formula & case & functional & remark & ⁶⁷Zn quadrupole coupling C_Q (eQV_zz/h) [MHz] \\
\hline
amorphous Ga-Zn-O with Ga:Zn = 1:2 & Zn atom (bonded to 3 O and 1 H; to 4 O without the defect; 1.94 Å from the defect) at an O vacancy holding one H (charge +1; as H on metal; the missing O was bonded to 1 Ga and 3 Zn; nearest metals Ga at 1.8 Å, Zn at 2.0 Å, Zn at 2.3 Å, Zn at 3.1 Å and Ga at 3.4 Å) & LAK on r²SCAN geometries & such values missed their lab check; a learned potential made the glass; includes a lasting rearrangement of the glass & 38.5 \\